Computed values

We ran r2SCAN on Ba2ScCmO6 (space group Fm-3m) and found that its formation energy per atom is -3.09 eV atom⁻¹.
When CaAg4P2 (space group R-3m) is calculated with r2SCAN (remark: metallic, and in good metals electrons carry most of the heat), the K/G is 3.29, the longitudinal sound velocity vL is 3.98 km s⁻¹, the transverse acoustic velocity is 1.85 km s⁻¹, the vm is 2.08 km s⁻¹, the Debye temperature is 233 K and the lower limit of lattice thermal conductivity is 0.60 W m⁻¹ K⁻¹.
When Tl2MnF5·H2O (space group Cmcm) is calculated with r2SCAN+U+rVV10, the C11 is 37.2 GPa, the C12 is 27.4 GPa, the C13 is 23.2 GPa, the C22 is 43.3 GPa, the C23 is 32.3 GPa and the C33 is 93.9 GPa.
When La3Pd4Si2 (space group C2/m) is calculated with r2SCAN, the maximum ρλ over the transport axes is 30.5 ×10⁻¹⁶ Ω m².
We ran r2SCAN on Ir2ZnSi (space group Fm-3m) and found that its unscreened free-carrier plasma energy ħω_p is 5.13 eV, its lowest plasmon energy ħω_pl is 20.28 eV, its solar absorptance of an opaque sample is 47 %, its visible light transmittance of a 10 nm film is 28 % and its average interband ε₂ between 800 and 2500 nm is 22.
We ran r2SCAN on Y3SnS2 (space group P-3m1) and found that its interband contribution to ε2 at 3 eV is 5.7 and its interband contribution to ε2 at 5 eV is 5.6.
We ran r2SCAN on FeSeS (space group P2/m) and found that its first-neighbor distance r(Fe–S) is 2.26 angstrom and its first-neighbor distance r(Fe–Se) is 2.32 angstrom.
We ran r2SCAN+rVV10 on AgNb4P2S20 (space group C2/c) and found that its first-neighbor distance r(P–S) is 2.00 angstrom, its S–S nearest-neighbor distance is 2.03 angstrom, its first-neighbor distance r(Ag–S) is 2.39 angstrom and its first-neighbor distance r(Nb–S) is 2.47 angstrom.
We ran r2SCAN+rVV10 on PbUS3 (space group Pnma) and found that its average QTAIM atomic volume of Pb is 26.8 Å^3, its average QTAIM atomic volume of U is 19.8 Å^3 and its average QTAIM atomic volume of S is 29.4 Å^3.
We ran r2SCAN+rVV10 on Rb3AcTh2Te6 (space group C2/m) and found that its 6d-projected local density of states at the Fermi level per eV per actinium atom is 1.38, its 5f-projected local density of states at the Fermi level per eV per actinium atom is 0.074, its 6d-projected local density of states at the Fermi level per eV per thorium atom is 1.60, its 5f-projected local density of states at the Fermi level per eV per thorium atom is 0.53, its 5s-projected local density of states at the Fermi level per eV per tellurium atom is 0.004 and its 5p-projected local density of states at the Fermi level per eV per tellurium atom is 0.098.
When La4C2N5 (space group C2/m) is calculated with r2SCAN, the spectral reflectance R(λ) at 450 nm is 25 %, the spectral reflectance R(λ) at 550 nm is 23 %, the spectral reflectance R(λ) at 633 nm is 26 % and the spectral reflectance R(λ) at 650 nm is 26 %.
We ran r2SCAN on Sc3Mg2Ru (space group P4/mmm) and found that its bulk modulus K is 65 GPa.